Formula & Space group & System & Theory & E$_{surf}$ [J m⁻²] \\
\hline
rhombohedral Ni$_9$Mg$_2$La & #166 & (10$\bar{1}$4) facet & r2SCAN & 1.78 \\
tetragonal Ag$_4$Sc & #87 & (310) facet & r2SCAN & 1.33 \\